Computed values

Crystal, Space group, Case, Method, Remark, Result
LuS4Te2Y3, #1, ordered C2 structure, r²SCAN, -, volume 30 Å³/atom
Sb4Ti3, #139, -, HSE, doubtful: it includes the strain energy of another functional's geometry, formation energy -0.4 eV/atom